Computed values

## ScFe10Si2 (Immm)
r2SCAN results
bulk modulus: 149 GPa

## LaGaOSe2 (Pca21)
r²SCAN+rVV10 results
bulk modulus: 59 GPa

## Al5O7(OH) (P63mc)
r2SCAN results
bulk modulus: 216 GPa

## ordered AgGaTe1.5S0.5 (C2)
r²SCAN+rVV10 results
bulk modulus: 50 GPa

## NaSr2Ge3O8(OH) (P-1)
r2SCAN results
bulk modulus: 70 GPa

## ordered CuIn0.5Al0.5TeSe (C2)
r²SCAN+rVV10 results
bulk modulus: 61 GPa

## InWO4 (P2/c)
r2SCAN results
bulk modulus: 144 GPa

## CsBaI3 (Pnma)
r²SCAN+rVV10 results
bulk modulus: 13 GPa

## Rb2LiMoCl6 (Fm-3m)
r²SCAN+U+rVV10 results
bulk modulus: 30 GPa

## Mg2CdTe3 (Cc)
r2SCAN results
bulk modulus: 38 GPa

## Dy4HgSe2 (I4/mmm)
r²SCAN+rVV10 results
bulk modulus: 71 GPa

## ScTiN2 (I41/amd)
r2SCAN results
bulk modulus: 253 GPa